Calculations on hexagonal aluminium nitride (P63mc, no. 186) (WZ, (10-10)[0001] shear loading, other σij = 0) with r2SCAN yield a strain energy (at 21% shear strain) of 170.6 meV/atom and a strain energy (at 24.5% shear strain) of 228.2 meV/atom.
With rev-vdW-DF2, we obtain for H-precovered Rh(111) (5.1 H per nm²) with adsorbed Rh(CH2CHCH2)3 (slab cell with a surface area of 1.57 nm²) a net Bader charge on the adsorbate of 0.29 e, a work function change on adsorption of -1.61 eV and a highest harmonic wavenumber of the adsorbate of 3130 cm-1.
Calculations on gaseous YH(vinyl)2⁻ (doublet, anion of: hydridodivinylyttrium) with ωB97X-D3(BJ) yield a zero-point energy of 2.310 eV.
With binary-encounter-Bethe (BEB) theory on Hartree-Fock orbitals with an ωB97M-V threshold, we obtain for gaseous AlMe(OEt) (name: ethoxo(methyl)aluminium) (remark: not checked against measurements) an electron-impact ionization rate coefficient (Maxwellian electrons, kT = 2 eV) of 7.2e-16 m³/s, an electron-impact ionization rate coefficient (Maxwellian electrons, kT = 3 eV) of 3.9e-15 m³/s, an electron-impact ionization rate coefficient (Maxwellian electrons, kT = 5 eV) of 2e-14 m³/s and an electron-impact ionization rate coefficient (Maxwellian electrons, kT = 10 eV) of 9.5e-14 m³/s.
Calculations on the appearance of Cl⁺ from gaseous AlCl3 under electron impact (co-products: AlCl2 + 2 e⁻) with ωB97M-V//ωB97X-D3(BJ) (remark: not checked against measurements) yield a thermochemical threshold energy at 0 K of 18.00 eV.
With HSE06 (partly with r2SCAN force constants) + T-matrix and Boltzmann transport, we obtain for interstitial nickel in m-hafnium(IV) oxide (+2 charge state, excluding phonon scattering by free carriers, isotropic average) (remark: the same calculation in r2SCAN missed its lab check on dopants that give free carriers; the defect's scattering is probably a little low; the host's anharmonic force constants fit less well than usual) a lattice thermal conductivity at 300 K (1e17 defects/cm³) of 13.1 W/(m K), a lattice thermal conductivity at 300 K (1e18 defects/cm³) of 13.0 W/(m K), a lattice thermal conductivity at 300 K (1e19 defects/cm³) of 12.8 W/(m K), a lattice thermal conductivity at 300 K (1e20 defects/cm³) of 11.3 W/(m K) and a lattice thermal conductivity at 300 K (1e21 defects/cm³) of 6.66 W/(m K).
With PBEsol + Landauer transport, we obtain for the Σ25 (534)[11-2] symmetric tilt grain boundary in CsCl-type IrAl (remark: the same calculation in r2SCAN missed its lab check on pure metals' clean boundaries; may not be converged) a specific resistance of 7.44 fΩ m², a mean electron reflection probability of 70.8 % and a Landauer conductance per area of 0.09516 ×10¹⁵ S/m².
With HSE06 ΔSCF, we obtain for a Sn atom (bonded to 6 O at 2.05 to 2.08 Å; 6.5 Å into the rutile SnO2 from the interface) in a stack of amorphous SiO2 on rutile SnO2(101) (remark: atoms' shifts narrowly missed their lab check; one small model of the interface) a core-level Sn 3d binding-energy shift (relative to the mean line inside the rutile SnO2) of 0.00 eV.
Calculations on the bond-breaking step that turns adsorbed CH3CHCHC(CH3)O into adsorbed CH3CCHC(CH3)O plus hydrogen adatom on Co/Si-terminated CoSi(100) with harmonic transition-state theory on rev-vdW-DF2 (remark: this method missed its lab check on barriers) yield a log10 of the forward rate constant in s⁻¹ (200 °C) of 4.1, a log10 of the forward rate constant in s⁻¹ (300 °C) of 5.8, a log10 of the forward rate constant in s⁻¹ (400 °C) of 7.0, a log10 of the backward rate constant in s⁻¹ (300 °C, per site at unit coverages) of 10.3 and a log10 of the reaction probability per collision from the gas (300 °C) of 0.0.
Calculations on the S-doped Σ3 (111)[1-10] coherent twin grain boundary of fcc Ir (solute in place of Ir, solute density per area 5.21 nm⁻²) with LAK + Landauer transport (remark: the same calculation in r2SCAN missed its lab check on pure metals' clean boundaries; may not be converged) yield a specific resistance added to the clean boundary's of 0.548 fΩ m², a specific resistance of 0.648 fΩ m², a mean electron reflection probability of 54.7 % and a Landauer conductance per area of 0.8435 ×10¹⁵ S/m².
With HSE06 (relaxed in HSE06), we obtain for an O vacancy holding two H in amorphous In-Ga-Zn oxide (In:Ga:Zn = 5:1:6) (Fermi level at the conduction band minimum, against ½O2 and ½H2) (remark: a learned potential made the glass; not checked against measurements; some of its traps are shallow in r2SCAN, and may ionise in a larger cell) a standard deviation over sites of the formation energy (charge 0) of 0.32 eV.
Calculations on Hf0.5Zr0.5O2 (Pca2₁) doped with Ti at 6.25% of the cation sublattice ((001) film, equibiaxial strain +3%, one SQS realization (Hf15Zr15Ti2O64), lowest unconstrained path found for polarization switching in 32 f.u.) with LDA (remark: not checked against measurements; the path passes a structure below both polar states; its saddle is one of uniform reversal) yield a switching barrier of 6.4 meV per formula unit.
Calculations on the intermediate in the aqueous cleavage of the Si-C bond of SiF3-CH3 (a cluster model of a low-k organosilicate) by F⁻ (2 further explicit waters, etchant at 1 mol/L, associative path; at this point: adduct) with ωB97M-V/SMD//B3LYP-D4 yield a Si-C Wiberg bond order (bond to the leaving group) of 0.78, an intrinsic atomic orbital charge on the central Si of 1.96 e and an intrinsic atomic orbital charge on the leaving C of -0.95 e.
Calculations on the reaction Hf* + F* + Al(CH3)3(g) → Hf(CH3)* + AlF(CH3)2(g) at a top Hf atom (originally bonded to 6 F) on HfF4 (100) (1.52 nm² slab cell) with r2SCAN+rVV10 (remark: not checked against measurements) yield a reaction energy of the ligand's uptake of 0.18 eV.
Calculations on interstitial Mg in rutile TiO2 (P42/mnm) with DD-RSH-CAM (remark: a lower state may be missing; this method missed its lab check on levels) yield an emission width at 300 K (hole capture at charge +1) of 0.75 eV.
Calculations on Cu_Si defect 2.3 Å beneath the Mo/Si-terminated tetragonal MoSi2(110) surface with RPBE on rescaled rev-vdW-DF2 geometries (remark: the same calculation in rev-vdW-DF2 missed its lab check on pure metals) yield a substitution energy (Cu taken from solid Cu, Si returned to solid Si) of 1.69 eV.